Simulation summary

monoclinic Zn6TlNaK2O8 [#4], temperature: 400
functional: r²SCAN
phonon thermal conductivity along the c axis at 400 K from r2SCAN Boltzmann transport calculations: 1.20 W/(m K)

tetragonal ordered Ba2.5Sr0.5TeO6 [#88], temperature: 400
functional: r²SCAN+rVV10
phonon thermal conductivity along the c axis at 400 K from r2SCAN Boltzmann transport calculations: 0.59 W/(m K)